First-principles data

[harmonic transition-state theory on RPBE//rev-vdW-DF2] reaction (MeCp)* → cyclo[C(CH2)CHCHCHCH]* + H* on Rh(111): log10 of the forward rate constant in s⁻¹ at 200 °C = 8.4, log10 of the forward rate constant in s⁻¹ at 300 °C = 9.3, log10 of the forward rate constant in s⁻¹ at 400 °C = 9.8, log10 k_b (s⁻¹ per site, unit coverages) at 300 °C = 6.9